## carbon interstitial (C_i) in the vicinity of the SiO₂–4H-SiC(11̄00) interface, 1.1 Å into the amorphous SiO2 from interface 1, bonded to 1 C + 1 O at charge +2, bonded to 1 O at charge -2
HSE results
remark: one site in one model; one charge is only metastable; includes a wider rearrangement of the stack; its rebonding leaves an atom further out short of a bond; this method missed its lab check
ε(+2/+1) − E_VBM, 4H-SiC: -0.19 eV
(+2/+1) level below EC of 4H-SiC: 3.32 eV
trap energy ET − EV for the +2/+1 transition, with respect to the a-SiO₂ valence band: 1.99 eV
EC − Et (+2/+1, a-SiO₂): 5.48 eV
ε(-1/-2) − E_VBM, 4H-SiC: 3.47 eV
(-1/-2) level below EC of 4H-SiC: -0.34 eV